First-principles data

[r2SCAN+rVV10 with independent particles and HSE06's gap, where absorption reaches 1 per μm] HgInGaSe2 (P3m1): photon energy at which absorption reaches 1 per μm = 1.60 eV
[r2SCAN with independent particles and G0W0's gap, where absorption reaches 1 per μm] NaNbTe₂ (R3m), gap: G0W0, wavelength: 1064, thickness: 500 (remark: by direct transitions alone, 0.35 eV above the indirect gap): photon energy at which absorption reaches 1 per μm = 1.12 eV